According to r2SCAN, MnLi<sub>2</sub>Ge in F-43m has a density of 3.97 g/cm³ and a cohesive energy of 2.89 eV/atom.

According to PBEsol+DMFT at 600 K, lanthanum manganite in Pnma (double counting: following, kelvin: 600) has a magnetic ions' share of the states at the poorer edge of the gap by DMFT, taken as 0 if there is no gap or a wide band sets it of 0.0 %.

According to HSE06, Na<sub>2</sub>H<sub>3</sub>F<sub>5</sub> in Amm2 has a calculated least direct gap of 9.14 eV and an energy above competing phases of 18 meV/atom.

At the r2SCAN level, SnRh<sub>2</sub>Sc in Fm-3m shows a formation energy of -0.92 eV/atom.